According to PBE0-D3(BJ)//ωB97X-D3(BJ), gaseous Ru(OAc) (name: (acetato)ruthenium) (remark: not checked against measurements; not a one-electron transition, so may not be a spectrum's first strong band) has an EA (vertical) of 0.87 eV and an E(neutral) − E(anion) at the anion's equilibrium geometry of 1.27 eV.
According to r2SCAN ΔSCF on r2SCAN+rVV10 geometries, an O atom (in C4H12HfO4; bonded to C and Hf; accepting an H bond from N) of reacted Hf(OMe)4 (turned into C4H12FHfO4 (with F from the slab, on Si)) on β-Si3N4(0001) with 6.0 F and 6.0 NH per nm² (at a coverage of 0.67/nm²) (remark: its lab check passed, but had no case like this; other products may be lower) has an O 1s core-level binding energy (CLBE, from the surface's pre-adsorption vacuum level, aligned to one measured peak) of 536.55 eV.
At the RPBE//rev-vdW-DF2 level, the reaction AlH3(N(CH3)3)* → AlH2(N(CH3)3)* + H* on Ir(111) precovered with 11.6 Al per nm² (cell cross-section 1.03 nm^2) (remark: the surface itself rearranges; an adsorbed state may be short-lived; the search may have missed a lower arrangement of the layer; no saddle, as the path falls straight to the products; the top lies below the separated reactants or products) shows an E_max(proposed path) − E(adsorbed reactant) of -0.03 eV.
At the LC-ωPBE-D3(BJ)/SMD//B3LYP-D4 level, Si–Si bond cleavage by water in the Si cluster model Si(OH)F2-SiH3 in the aqueous phase (associative mechanism, in pure water, 3 extra water molecules treated explicitly) (remark: this method missed its lab check; the change with temperature is unreliable) shows a log₁₀(k_TST/s⁻¹) per bond (pure H₂O, 80 °C) of -4.6 and a log₁₀(k_TST/s⁻¹) per bond (pure H₂O, 160 °C) of -2.9.
According to PBEsol + Boltzmann transport, fcc Al(100) with 7.8 O atoms per nm², deposited at random and annealed (mean of 2 samples, 128 Å² surface cell) (remark: the same calculation in r2SCAN missed its lab check) has a drift-momentum loss fraction 1 − p on electron scattering (specular = 0) of 0.726 and a dρ/d(1/t) per surface in the thick-film limit of 7.68 μΩ cm nm.
According to harmonic transition-state theory on RPBE//rev-vdW-DF2, the reaction CH2C* → CH2* + C* on Si-terminated hexagonal MoSi2(10-11) (remark: no saddle was found on the path) has a log10 kf(200 °C) in s⁻¹ of -3.2, a log10 kf(300 °C) in s⁻¹ of -0.3, a log10 kf(400 °C) in s⁻¹ of 1.8 and a log10 kb (s⁻¹ per site, unit coverages) at 300 °C of -0.5.
According to ωB97M-V//ωB97X-D3(BJ), the gas-phase dissociation SiOF2⁺ → SiF2 + O⁺ (remark: not checked against measurements) has a 0 K dissociation energy of 7.34 eV.
According to DFT-HSE06, Cl on O's site in a stack of amorphous HfO2 and amorphous SiO2 between TiN(001) electrodes with 1.7 more O per nm² (site 2.4 Å from the electrode's outer plane (interface 1, amorphous HfO2), 2 Hf + 1 Ti neighbours, 8.6×10¹³ /cm²) (remark: one site in one model; includes a wider rearrangement of the stack; only its sign was checked against measurements) has a shift in electron barrier height (positive if the EWF increases) of -0.29 eV.
According to PBEsol on r2SCAN geometries, the I2-type BSF on (0001) in Si (P63/mmc) has a fault energy per unit area of -60.6 mJ/m².
According to LAK on r2SCAN geometries, an O atom (bonded to 1 In, 1 Ga and 2 Zn; 3.65 Å from the defect) at an O vacancy (charge +2; the missing O was bonded to 1 In and 3 Zn; nearest metals Zn at 2.4 Å, Zn at 2.4 Å, Zn at 2.4 Å, In at 2.6 Å and Zn at 3.1 Å) in amorphous oxide with a metal composition of In:Ga:Zn = 1:1:4 (remark: such values missed their lab check; a learned potential made the glass; includes a lasting rearrangement of the glass) has a NQCC C_Q for ¹⁷O of -1.11 MHz.
At the DFT-r2SCAN level, polar orthorhombic (Pca21) HfO2 with Al on 12.5% of the cation sites and compensating vacancies on 3.12% of the O sites, with the dopants filling adjacent cation planes in turn, normal to the polar phase's c axis (stress-free, Hf28Al4O62 cell, single domain, axis 1 the long one and 3 along the polarization as counted from fluorite) (remark: not checked against measurements) shows a d33,f of a substrate-clamped film along the c axis of -3.01 pm/V.
According to CCSD(T)//ωB97X-D3(BJ), the gas-phase dissociation SnH(OMe)2 → Sn(OMe)2 + H (remark: not checked against measurements) has a D_0 of 0.86 eV.
At the scalar-relativistic r2SCAN level, an isolated pair of neutral Al and Sc atoms (lowest electronic state found, spin-unrestricted) shows a total spin squared ⟨S²⟩ at an interatomic distance of 0.45 Å of 0.00, a total spin squared ⟨S²⟩ at an interatomic distance of 0.5 Å of 0.00, a total spin squared ⟨S²⟩ at an interatomic distance of 0.6 Å of 0.00, a total spin squared ⟨S²⟩ at an interatomic distance of 0.7 Å of 0.00, a total spin squared ⟨S²⟩ at an interatomic distance of 0.8 Å of 0.00 and a total spin squared ⟨S²⟩ at an interatomic distance of 0.9 Å of 6.09.
At the HSE06 (partly with r2SCAN force constants) + T-matrix and Boltzmann transport level, the Li_i defect in wurtzite BeO (charge state +1, free-carrier scattering neglected, defect concentration 1 × 10²⁰ cm⁻³, T = 300 K, RTA) (remark: the same calculation in r2SCAN missed its lab check on dopants that give free carriers; the defect's scattering is probably a little low) shows a ν at 50% cumulative κL of 8.2 THz and a mean free path below which phonons carry 50% of the heat of 84 nm.
At the r2SCAN+rVV10 level, zinc blende GaN with Mg on 25% of the cation sites and Ta on 12.5% of the cation sites (stress-free, one quasi-random Ga30Mg12Ta6N48 cell) shows a Ga effective coordination number of 3.8, a mean bond length at Ga sites of 1.949 Å, a Ta effective coordination number of 3.9, a mean bond length at Ta sites of 1.942 Å, a Mg effective coordination number of 3.9 and a mean bond length at Mg sites of 2.060 Å.
At the HSE06 on r2SCAN geometries level, a Ga atom (bonded to 4 O; to 5 O without the defect; 2.80 Å from the defect) at an O vacancy holding two H (charge +2; as one H on metal and a hydroxyl; the missing O was bonded to 1 Ga and 2 Zn; nearest metals Ga at 2.1 Å, Zn at 2.2 Å, Zn at 2.5 Å, Zn at 3.3 Å and Ga at 3.9 Å) in amorphous InGaZnO4 of low density (5.53 g/cm³) (remark: such values missed their lab check; a learned potential made the glass) shows a ⁷¹Ga quadrupolar coupling constant C_Q of 20.0 MHz.
At the LAK + Boltzmann transport with a constant mean free path level, Pd1 Sc1 Zn1 (Cmcm) (r2SCAN-optimized geometry with lattice parameters a < c < b) (remark: not checked against measurements) shows an orbital MR (B ⊥ I, Bλ = 100 T nm, three-axis average) of 2.3 %, an orbital MR (B ⊥ I, Bλ = 1000 T nm, three-axis average) of 42 %, an orbital magnetoresistance with field parallel to current (average of three axes, B times mean free path = 100 T nm) of 1.1 % and an orbital magnetoresistance with field parallel to current (average of three axes, B times mean free path = 1000 T nm) of 20 %.
According to scalar-relativistic r2SCAN, an isolated pair of neutral Cl and Re atoms (lowest electronic state found, the interaction energy over the bare nuclei's repulsion) (remark: not checked against measurements) has a screening function φ(0.7 Å) of 0.0216, a screening function φ(0.8 Å) of 0.0150 and a screening function φ(0.9 Å) of 0.0103.
At the HSE06 ΔSCF on r2SCAN geometries level, an In atom (neighbours O at 2.06, 2.09, 2.20, 2.21, 2.28 and 2.29 Å; nearest metal Ga at 2.90 Å) in amorphous oxide with a metal composition of In:Ga:Zn = 1:1:2 (quenched sample no. 4, free of defects) (remark: not checked against measurements; a learned potential made the glass) shows a ΔEB(In 3d) with respect to the pristine-film In average of -0.18 eV.
According to TASK, V_O near the SiO2/Si(001) interface, model 2 (in the amorphous SiO2, 0.2 Å away from interface 1) (remark: one site in one model; one charge is only metastable; the same calculation in HSE06 missed its lab check) has an energy of the +2/+1 charge transition level above the valence-band maximum of silicon of -0.60 eV, an energy of the +2/0 charge transition level above the valence-band maximum of silicon of -1.49 eV and an energy of the +1/0 charge transition level above the valence-band maximum of silicon of -2.39 eV.
According to LAK on r2SCAN geometries, a Zn atom (bonded to 4 O; 3.28 Å from the defect) at an O vacancy holding one H (charge +1; as H on metal; the missing O was bonded to 2 In and 2 Zn; nearest metals Zn at 2.0 Å, In at 2.2 Å, In at 2.2 Å, Zn at 2.5 Å and Zn at 3.5 Å) in amorphous In-Ga-Zn oxide (In:Ga:Zn = 2:1:1) (remark: such values missed their lab check; a learned potential made the glass) has a ⁶⁷Zn quadrupole coupling constant (C_Q) of 14.3 MHz.
At the DFT-PBEsol level, the Ag_i defect in 2H-AlN (minimum-energy geometry along the jump path) (remark: not checked against measurements) shows a min eig(Pij), elastic dipole tensor, q = +1, EF − E_VBM = 0 (positive for expansion) of 16.1 eV, an intermediate principal value of the force dipole tensor (elastic dipole, positive for dilation of the crystal) in the +1 charge state, EF at the valence band top of 17.7 eV and a most positive principal value of the elastic dipole tensor for charge state +1, Fermi level pinned at the VBM (positive for an expansive defect) of 30.0 eV.
At the ωB97M-V//r2SCAN+rVV10 level, adsorbed SiH3 on the hydroxylated (-111) surface of monoclinic ZrO2, with 4.5 bridging OH groups per nm² (intact molecule, surface coverage 0.75 nm^-2) (remark: not checked against measurements; a bond of the surface opens) shows an adsorption energy (negative if bound) of -1.46 eV.
According to DFT-r2SCAN, interstitial-type O defect near the boundary of non-crystalline SiO2 on non-crystalline InGaZnO4 (distance to interface 2 = 3.0 Å, in a-InGaZnO4, local coordination 1 In + 1 O at q = +1, 3 In at q = -2) (remark: one site in one model; one charge is only metastable; the glass itself may hold the carrier; includes a wider rearrangement of the stack; the same calculation in HSE06 missed its lab check) has a trap energy ET − EV for the 0/-1 transition, with respect to the a-InGaZnO4 valence band of 1.98 eV.
According to ωB97X-D3(BJ), the product complex of the gas-phase ligand exchange Rh(acac)(cod) + SiH2Cl2 → Rh(cod)Cl + SiH2ClOC(CH3)(CHC(CH3)(O)) (singlet; acac: acetylacetonate, cod: 1,5-cyclooctadiene) has an interatomic distance R(Rh-O) for the bond cleaved during the reaction of 3.32 Å, a Rh–O Mayer BO (bond cleaved in the reaction) of 0.00, an interatomic distance R(Si-Cl) for the bond cleaved during the reaction of 3.33 Å, a Si–Cl Mayer BO (bond cleaved in the reaction) of 0.07, a rhodium–chlorine distance for the bond that the reaction forms of 2.36 Å and a Mayer bond index of the Rh-Cl bond that the reaction creates of 0.68.
According to DFT-PBEsol, the hcp Ru(0001) / about 10 Å of melt-quenched W2C / hcp Ru(0001) junction (the lowest in energy of 3 small samples, listed from the bottom up, close-packed rows parallel) (remark: the same calculation in r2SCAN missed its lab check; a learned potential made the glass; the film has reacted with the leads) has a rigid work of separation at the weakest rigid cut of 5.81 J/m2, a relaxed separation work at the cut weakest under rigid separation of 5.20 J/m2, a rigid-cut work of separation, lower Ru/W2C of 5.77 J/m2 and an unrelaxed work of separation of the W2C/upper Ru interface of 5.95 J/m2.
At the transition-state theory on rev-vdW-DF2//r2SCAN+rVV10 level, the reaction O-H* + HfCp(NMe2)3 → O-Hf(C5H5)(NMe2)2* + HNMe2 (HfCp(NMe2)3 = (cyclopentadienyl)tris(dimethylamido)hafnium) at a full inhibitor layer of pivalic acid (bound by tBuCOOH + OH* → C5H9O2* + H2O; 2.8 per nm²), less one molecule per cell, on amorphous SiO2 with 4.1 OH per nm² (1.45 nm² cell, gas at 10 Pa) (remark: not checked against measurements; an unconfirmed saddle; one patch of a glass that a learned potential made; the separated products may be too high; the slab has a lower form; with estimated vibrations) shows a log10 of the net rate per site in s⁻¹ at 150 °C, ignoring competing reactions of -5.5, a log10 of the net rate per site in s⁻¹ at 250 °C, ignoring competing reactions of -5.4 and a log10 of the net rate per site in s⁻¹ at 350 °C, ignoring competing reactions of -5.3.
At the ωB97M-V/SMD//B3LYP-D4 level, HF2⁻-induced splitting of SiH2(OH)-Ge(GeH3)3 (SiGe model cluster) at its Si–Ge bond under aqueous conditions (explicit solvation by 3 further H2O, 1 mol dm⁻³ etchant, by an associative mechanism) (remark: this method missed its lab check; the change with temperature is unreliable; ωB97M-V's barriers for Ge and SiGe are far above those from measured etch rates) shows a free energy of activation ΔG_act (80 °C, max. rise from reactants or any prior minimum) of 62.4 kJ mol⁻¹ and a log10 k (Eyring, per bond, k in s⁻¹, 80 °C, 1 M etchant) of 3.6.
According to DFT-r2SCAN, tetragonal P42/nmc ZrO2 with Sb substituting 12.5% of the cation sites and charge-compensating vacancies on 3.12% of the O sites (no applied stress, one SQS realization with cell contents Zr28Sb4O62) (remark: not checked against measurements; the tetragonal cell is distorted, and is tetragonal only on average) has a min(apc, bpc, cpc) of 5.107 Å, an intermediate pseudocubic lattice constant of 5.143 Å and a longest pseudocubic lattice parameter of 5.273 Å.
According to DFT-PBEsol, Pca2₁ HfO2 with 3.12% Ca on cation sites, compensated by vacancies on 1.56% of O sites (film orientation (111), biaxial strain +2%, alloy model: one Hf31CaO63 SQS, domain state: single, tensor axes: 1 = long axis, 3 = P direction from the fluorite reference) (remark: not checked against measurements) has an e33 of -1.18 C m⁻², an e31 of -2.05 C m⁻², an e32 of -1.53 C m⁻², an e15 of -0.37 C m⁻² and an e24 of 0.63 C m⁻².
According to binary-encounter-Bethe (BEB) theory on Hartree-Fock orbitals with an ωB97M-V threshold, gaseous WCp2H2 (name: bis(cyclopentadienyl)dihydridotungsten) (remark: not checked against measurements; Hartree-Fock's electronic state may differ from DFT's) has a maximum total electron-impact ionization cross section of 28.6 Å² and a position of the maximum in the electron ionisation cross-section of 70 eV.
According to r2SCAN+rVV10//rev-vdW-DF2, scission of Pt(CH2CHCH2)2* into Pt(CH2CHCH2)(CH2CHCH)* and H* on the (011) face of PtSi terminated by Si (axes b < a < c) (remark: this method puts whole depositions too far uphill) has an energy change of the surface reaction, each species adsorbed on its own of -0.48 eV.